Formula, Case, Theory, Remark, Initial-state Ga 1s core-level shift (CLS) from the mean Ga binding energy in the defect-free film [eV], "Initial-state contribution to the Ga 1s binding energy shift, referenced to the same atom with no defect present [eV]"
a-InGaZnO4 (cooling rate 270 K/ps), "Ga atom (bonded to 4 O; 3.90 Å from the defect) at interstitial H (charge -1; as a hydroxyl; nearest metals In at 2.6 Å, In at 2.7 Å, Ga at 2.8 Å, In at 2.8 Å and In at 3.0 Å)", r2SCAN, "not checked against measurements; a learned potential made the glass; metals trap two of the electrons, and in HSE06 such forms are almost never as stable as charge +1; includes a lasting rearrangement of the glass; without the cell's charged background, about 0.2 eV higher per unit of positive charge; with the core hole its sign may differ", 0.12, 0.19